First-principles data

Q: What does B2GP-PLYP-D3(BJ)//ωB97X-D3(BJ) give for gaseous ZrI⁺ (triplet, cation of: zirconium monoiodide) (remark: the singlet is spin-contaminated, so the true gap is probably about twice this)?
A: The singlet energy relative to the triplet (without ZPE) is 0.20 eV.

Task: estimate the ωB97M-V//ωB97X-D3(BJ) result for gaseous Zr(OEt)⁺ (triplet, cation of: ethoxozirconium) (remark: the singlet is spin-contaminated, so the true gap is probably about twice this).
Answer: singlet energy relative to the triplet (without ZPE) 0.17 eV